First-principles data

MgNi2P2 (I4/mmm), (100) surface, 7.6 Å film by OFR2 (remark: doubtful: it includes the strain energy of another functional's geometry) → surface energy 1.16 J m-2
ZrGe₂N₄ (R3m), indium at the germanium position (3-fold site), on 1 of 8 sublattice sites by DFT-PBEsol → substitution energy 1.23 eV
Sc3As2Se (Immm) by DFT-PBEsol → formation enthalpy -1.56 eV atom⁻¹
BeHg₃Te₂S₂ (Amm2) by r2SCAN+D3(BJ) → formation enthalpy -0.24 eV atom⁻¹
SbP₅ (P2₁/m) by DFT (r2SCAN) → shortest interatomic distance 2.181 Å
Mn2Ga5 (P4/mbm), (100) surface, 13.0 Å film by r2SCAN+rVV10 (remark: doubtful: it includes the strain energy of another functional's geometry) → surface energy 1.32 J m-2
Ca2CoCuN2 (Pmmm), neutral Cu-on-Ca antisite, 24-atom cell by r2SCAN+rVV10 (remark: doubtful: the moment doesn't fit the electron count, so bands are partly filled on this k-mesh) → computed largest eigenvalue gap in the neighborhood of the Fermi level 0.414 eV, computed E_LUMO − E_HOMO 0.000 eV
ScZrRuIn intermetallic (P4mm), (110)-oriented surface, 6.8 Å slab by DFT (r2SCAN) → mean distance to the closest neighbouring atom 2.818 Å, height difference between the highest and lowest nuclei in the film 4.830 Å, shortest interatomic distance 2.633 Å
Ca₃HfZr₂N₆ (calcium hafnium zirconium nitride) (C2/m) by hybrid DFT (HSE06) → computed band-gap energy 1.41 eV
LiGaSi₂O₆ (C2/c), (001)-oriented surface, 7.4 Å slab by hybrid DFT (HSE06) → mean distance to the closest neighbouring atom 1.666 Å, height difference between the highest and lowest nuclei in the film 6.900 Å, shortest interatomic distance 1.550 Å
ScInZnSe₃ (scandium indium zinc selenide) (P2₁/m), (001)-oriented surface, 9.7 Å slab by DFT (r2SCAN) → electron affinity (EA) 3.74 eV
Co₂CuAgAl₄ intermetallic (C222) by EAM (force field) (remark: doubtful: it relaxed to a cell whose proportions differ from the given one's by over 8%) → G_H 42.76 GPa, Hill-averaged Young's modulus 114.4 GPa, ω_max(Γ) of the simulation cell 319.6 1/cm, E_mix (ref. CoCuAl₂ and CoAgAl₂, both Cmme) 5.317 meV/atom, isotropic Poisson ratio (VRH) 0.338, polycrystalline longitudinal elastic wave velocity v_l 5.610 km s⁻¹